Simulation summary

formula	symmetry	system	method	Raman scattering efficiency of the strongest peak in the 120–400 cm⁻¹ range (HSE06) [10⁻⁹ per cm and steradian]	HSE06 Raman efficiency summed over all non-longitudinal modes between 120 and 400 cm⁻¹ [10⁻⁹ per cm and steradian]	integrated intensity of the strongest Raman peak between 120 and 400 cm⁻¹ relative to the whole spectrum (HSE06) [%]	HSE06 maximum zone-center phonon frequency without the non-analytical term correction [1/cm]
DyICl₂	No. 12	window: 120 400	HSE06+D3	113.0	237.5	29	261